First-principles data

[PBEsol] K₂TeI₂Br₂ (P4₂/mnm, tetragonal): V/N = 39.2 Å³ per atom
[PBEsol] ZnAg₂SiTe₄ (I4̄, tetragonal): calculated density = 5.909 g/cc, average nearest-neighbor distance ⟨d_NN⟩ = 2.600 Å, a = 6.220 Å, lattice constant c = 11.91 Å, avg. NN distance at the Ag site (4 neighbors) = 2.734 Å
[RPA@r2SCAN] ZrPbSc₂O₆ (R3, rhombohedral): enthalpy of formation = -3.21 eV/atom
[r2SCAN] AlCoPt (Pnma, orthorhombic): density of states within about 0.4 eV of the Fermi energy = 0.496 states/eV per atom, DOS spin polarization near E_F = -49.10 %, maximum atom-resolved spin moment = 1.798 μ_B
[r2SCAN] La₂S₂HF (P6̄m2, hexagonal), in the La₂Se₂HF lattice: harmonic mean of the directional hole effective masses = 1.115 mₑ, polycrystalline shear modulus in the Voigt-Reuss-Hill approximation = 37.25 GPa, aggregate Young's modulus Y (VRH) = 93.29 GPa, second-order elastic constant C11 = 133.7 GPa, second-order elastic constant C12 = 63.66 GPa
[r2SCAN] CuAu₂ (Cmcm, orthorhombic), ε_biax = +2% in the (001) plane: V/N = 15.9 Å³ per atom
[rev-vdW-DF2] Re₂Mo₂SSe₇ (Cm, monoclinic), +0.8% strain applied along the [001] axis: density of states within about 0.4 eV of the Fermi energy = 0.191 states/eV per atom, energy relative to the unstrained structure = 0.541 meV per atom, uniaxial tensile stress (negative in compression) = 1.126 GPa
[HSE06] KScC2O6 (R-3), on the lattice of KTlC2O6 (remark: doubtful): harmonic mean of the directional hole effective masses = 3.410 mₑ
[r2SCAN] Rh₃Pu (Pm3̄m, cubic), ε_biax = +3.6% in the (111) plane: calculated band-gap energy = 0.00 eV [measured: unstrained Rh3Pu (AuCu3 type, Pm-3m): band gap 0 eV (metallic, no gap)]
[r2SCAN] TaCo (Pm3̄m, cubic) (remark: not the ground state): density of states within about 0.2 eV of the Fermi energy = 0.308 states/eV per atom, ⟨v_F⟩ = 4.731 10⁵ m/s, DOS spin polarization near E_F = 35.84 %, maximum atom-resolved spin moment = 1.669 μ_B
[r2SCAN] Cu₂STe (R3m, rhombohedral): enthalpy of formation = -0.15 eV/atom
[PET-OMAD-S+D3(BJ) (machine-learned potential)] YKCs₂Br₆ (Fm3̄m, cubic), +3.6% biaxial strain parallel to (001), zero out-of-plane strain: energy relative to the unstrained structure = 12.86 meV per atom, mean in-plane stress σ_∥ (positive = tensile) = 1.351 GPa